formula  theory  shortest adsorbate-to-substrate C–Ir bond distance [Å]  shortest adsorbate-to-substrate H–Ir bond distance [Å]  max. C-C bond length (adsorbate) [Å]  carbon–hydrogen bond length in the adsorbate [Å]
cyclo-C(CH3)CH2CH2CHCH adsorbed on Ir(100)  rev-vdW-DF2  2.12  1.88  1.54  1.17